Cu self-diffusion along the Σ11 (332)[1-10] symmetric tilt grain boundary in fcc Cu by RPBE (remark: the same calculation in r2SCAN missed its lab check) => formation energy of a Cu vacancy, E$_{f}$^vac 0.52 eV, Cu self-interstitial atom formation energy 0.68 eV